First-principles data

Calculations on a Va_Ga-H_i pair in wurtzite gallium mononitride (charge 0, spin 1, about Cs symmetry, nucleus: Ga with 4 N at 1.93 to 1.95 Å, 1.93 Å from the atom with the most spin, mean of 2 alike, the lower in isotropic coupling's size of 2 such) with HSE06 hybrid DFT (remark: the isotropic part lacks core polarization) yield a smallest-magnitude principal value of the ⁶⁹Ga hyperfine tensor of -49.6 MHz, an intermediate-magnitude principal value of the ⁶⁹Ga hyperfine tensor of -50.6 MHz and a gallium-69 hyperfine parameter along the principal axis of strongest coupling of -51.1 MHz. With HSE06 hybrid DFT, we obtain for a C_O-N_O pair in beta-gallium sesquioxide [C2/m] (charge 0, spin 1/2, on the O site with 3 Ga at a mean 1.87 Å and the O site with 3 Ga at a mean 1.87 Å, about Cs symmetry, nucleus: Ga with 4 O at 1.84 to 1.87 Å, 4.75 Å from the atom with the most spin, mean of 2 alike) (remark: this charge is never the stable one; the isotropic part lacks core polarization) a smallest-magnitude principal value of the ⁶⁹Ga hyperfine tensor of 11.7 MHz, an intermediate-magnitude principal value of the ⁶⁹Ga hyperfine tensor of 12.0 MHz and a gallium-69 hyperfine parameter along the principal axis of strongest coupling of 16.2 MHz. Calculations on Sn on In's site next to a vacancy of In in InGaZnO4 [P2/m] (Ga and Zn ordered in rows, charge -1, spin 1/2, on the In site with 6 O at a mean 2.19 Å and the In site with 6 O at a mean 2.19 Å, about C1 symmetry, nucleus: Ga with 5 O at 1.87 to 2.16 Å, 4.8 Å from the atom with the most spin) with HSE06 hybrid DFT (remark: the isotropic part lacks core polarization) yield a smallest-magnitude principal value of the ⁶⁹Ga hyperfine tensor of -2.68 MHz, an intermediate-magnitude principal value of the ⁶⁹Ga hyperfine tensor of -3.28 MHz and a gallium-69 hyperfine parameter along the principal axis of strongest coupling of -3.34 MHz.